First-principles data

BiSb3Te3 (space group R-3m) / r2SCAN+rVV10 / V/N 32.9 Å³/atom
B2 TiRh, (100) surface, a half layer of Rh termination above Ti / r²SCAN / vacuum work function 4.10 eV
alpha-germanium nitride, Ni(Ge) defect, on the 6c site with fractional coordinates (0.08, 0.51, 0) / HSE / (0/-) thermodynamic transition level above the valence band edge 0.73 eV / (0/-) thermodynamic transition level below the conduction band edge 3.07 eV / (-/2-) thermodynamic transition level above the valence band edge 2.65 eV / (-/2-) thermodynamic transition level below the conduction band edge 1.14 eV
K3B6O10Br (space group R3m), interstitial Br / HSE / (+/0) thermodynamic transition level above the valence band edge 2.06 eV / (+/0) thermodynamic transition level below the conduction band edge 4.59 eV / (0/-) thermodynamic transition level above the valence band edge 2.91 eV / (0/-) thermodynamic transition level below the conduction band edge 3.74 eV